Calculated properties

1. titanium manganese silicide (Ti2Mn3Si) [P6_3/mmc]: PBEsol near-Fermi-level density of states (DOS, window half-width ≈ 0.4 eV) 1.146 states/eV per atom
2. (001) intermetallic Fe4Pt2Pd3 surface [C2/m], 15.3 Å film: PBEsol+DMFT theoretical E_g 0.00 eV